Calculated properties

| Compound | Symmetry | Case | Functional | Surface energy γ [J m⁻²] |
|---|---|---|---|---|
| (001)-oriented CuLaZr surface | Cmcm | 9.9 Å slab | DFT (PBEsol) | 1.3 |